Calculated properties

Q: What does DFT-r2SCAN give for Hf replacing W at the peak of the γ-surface path for a 1/2[11-1] displacement on (112) in cubic W in Im-3m?
A: The net atomic charge of Hf from Bader analysis, site nearest the fault plane is 1.28 e, the nearest-neighbour distance of Hf at the site closest to the fault plane is 2.777 Å, the QTAIM charge of Hf at a site remote from the fault is 1.30 e, the dNN(Hf) far from the fault is 2.786 Å and the relaxation volume far from the fault is 3.6 Å3.

Task: estimate the PBE0-D3(BJ) result for gaseous AlMe3(OH2).
Answer: electric dipole moment 3.90 D, energy of the highest-lying occupied molecular orbital -6.91 eV, theoretical E_gap (HOMO-LUMO) 5.93 eV, zero-point energy (ZPE) 344.1 kJ mol⁻¹, S⦵(298 K) 412 J/(mol K) and ω of the strongest IR band (harmonic) 435 1/cm

Task: estimate the HSE06 + Boltzmann transport with a constant mean free path result for B1 NbC (r2SCAN-relaxed structure) (remark: the same calculation in r2SCAN missed its lab check).
Answer: ordinary low-field Hall coefficient RH at 295 K (negative for electrons) -0.939 ×10⁻¹⁰ m³/C

Q: What does PBEsol ΔSCF on r2SCAN+rVV10 geometries give for a surface Cu atom (bonded to H and 9 Cu, and to Ge of the adsorbate; 0.1 Å above the adsorbate-free surface's top heavy atom; one of 2 alike) beside reacted Ge2H6 (split into Ge2H5 (on Cu) and H (on Cu)) on clean Cu(111) surface (adsorption density 1.14 nm⁻²) (remark: its lab check passed, but had no case like this; other products may be lower)?
A: The Cu 2p3/2 core-electron binding energy (CEBE) from EF on a scale anchored to one measured line is 932.99 eV and the EB(Cu 2p3/2) − EB(substrate Cu 2p3/2) is 0.18 eV.

Task: estimate the RPBE + a wind-force scattering model result for a single W self-diffusion hop by the vacancy mechanism in tetragonal WSi₂ in I4/mmm (d = 3.21 Å, Δ(x, y, z) = (0, -1, 0) in fractional coordinates) (remark: the same calculation in r2SCAN missed its lab check; the scattering model may not suit this case; its sign is often wrong in transition metals).
Answer: wind effective valence times resistivity, K, with the current parallel to the atomic jump (negative sign for a wind force along the electron flow) -2853 micro-ohm cm

Task: estimate the transition-state theory on rev-vdW-DF2//r2SCAN+rVV10 result for the reaction [Cl]* + Ru(EtCp)2 → EtCp* + [Cl]Ru(EtCp) (Ru(EtCp)2 = bis(ethylcyclopentadienyl)ruthenium) at a full inhibitor layer of chlorotrimethylsilane (bound by SiMe3Cl → SiC3H9* + Cl*; 2.2 per nm²), less one molecule per cell, on bare TiN(100) slab (1.78 nm² supercell, gas pressure 10 Pa) (remark: not checked against measurements; no saddle was found; the products lie above the transition state; with estimated vibrations).
Answer: log10 of the net rate per site in s⁻¹ at 150 °C, ignoring competing reactions -22.6, log10 of the net rate per site in s⁻¹ at 250 °C, ignoring competing reactions -17.1 and log10 of the net rate per site in s⁻¹ at 350 °C, ignoring competing reactions -14.0

Task: estimate the DFT-PBEsol result for In-substituted wurtzite AlN (8.33% cation-site substitution) ((0001) film, +3% biaxial strain, one Al₄₄In₄N₄₈ SQS, single-domain) (remark: the same calculation in r2SCAN+rVV10 missed its lab check).
Answer: piezoelectric strain coefficient d33,f of a clamped thin film, normal to the film plane 8.09 pm/V

Q: What does DFT-r2SCAN give for C on Si's site next to P on Si's site in 4H-SiC in P63mc (4H polytype, charge +1, C1 symmetry, local vibrational mode: the 2nd highest of 7, mostly of atoms other than the defect's C and P, in a phonon gap) (remark: its lab check passed, but had no case like this)?
A: The change in harmonic wavenumber when the defect's carbon-12 atom is replaced by carbon-13 is -0.8 1/cm.